When (Ca, W) co-doped monoclinic Hf₀.₅Zr₀.₅O₂ (P21/c) with 3.12% Ca and 3.12% W on the cation sites (stress-free, one quasi-random Hf15Zr15CaWO64 cell) is calculated with r²SCAN+rVV10, the monoclinic β angle is 99.1 ° and the cell volume normalised by the number of cation sites is 34.63 Å³.